| Compound | Case | Theory | Remark | Result |
|---|---|---|---|---|
| a-InGaZnO4 cooled at a rate of 270 × 10¹² K/s | Zn atom (bonded to 4 O at 1.89 to 2.03 Å), defect-free, quenched sample 6 | HSE06 on r2SCAN geometries | such values missed their lab check; a learned potential made the glass | ⁶⁷Zn NQCC (C_Q) -20.8 MHz |
| α-cristobalite SiO2(101) with 4.9 single silanols per nm² | reaction La-O-H* + HfCl4 → La-O-HfCl3* + HCl (next cycle's ligand exchange; following O-H* + LaCp3 → O-La(C5H5)2* + CpH and then O-La(C5H5)2* + H2O → O-La(C5H5)(OH)* + CpH and then O-La(C5H5)(OH)* + H2O → O-La(OH)2* + CpH; the grafted La is bonded to two O and two OH of the surface), 1.63 nm² cell | r2SCAN+rVV10 | other bonds change too; the reference surface relaxed to a lower form | Bader atomic charge Q(O) of the reacting atom in the transition-state structure -1.23 e; Bader atomic charge Q(H) of the reacting atom in the transition-state structure 0.41 e; Bader atomic charge Q(Hf) of the reacting atom in the transition-state structure 2.44 e; Bader atomic charge Q(Cl) of the reacting atom in the transition-state structure -0.41 e |